Task: estimate the r2SCAN+rVV10 result for KZrS2F in Pnma.
Answer: K$_{0}$ 47 GPa

Q: What does DFT (r2SCAN) give for LiNa$_{2}$ in P4/nmm?
A: The K$_{0}$ is 9 GPa.

Task: estimate the r2SCAN+rVV10 result for Zn$_{2}$HgS$_{3}$ in Fdd2.
Answer: K$_{0}$ 74 GPa

Task: estimate the r2SCAN+rVV10 result for Ag$_{3}$K$_{2}$RbSb$_{2}$ in R-3m.
Answer: K$_{0}$ 24 GPa

Task: estimate the DFT (r2SCAN) result for MgPtSn in F-43m.
Answer: K$_{0}$ 103 GPa

Task: estimate the DFT (r2SCAN) result for beta-Ga$_{2}$O$_{3}$ in C2/m.
Answer: K$_{0}$ 182 GPa
As measured, it has a bulk modulus of 202 GPa (β).

Q: What does DFT (r2SCAN) give for Sn$_{3}$ZnSr$_{2}$ in P6$_{3}$/mmc?
A: The K$_{0}$ is 41 GPa.

Task: estimate the DFT (r2SCAN) result for Li3MnNb4O12 in P1.
Answer: K$_{0}$ 138 GPa

Task: estimate the DFT (r2SCAN) result for Sn$_{2}$Mn in I4/mcm.
Answer: K$_{0}$ 56 GPa

Q: What does DFT (r2SCAN) give for LaVO3 in Pnma?
A: The K$_{0}$ is 180 GPa.

Task: estimate the DFT (r2SCAN) result for NaC$_{6}$H$_{3}$O$_{4}$N$_{2}$·2H$_{2}$O in P-1.
Answer: K$_{0}$ 20 GPa

Task: estimate the DFT (r2SCAN) result for ScY$_{3}$O$_{6}$ in Ia-3.
Answer: K$_{0}$ 154 GPa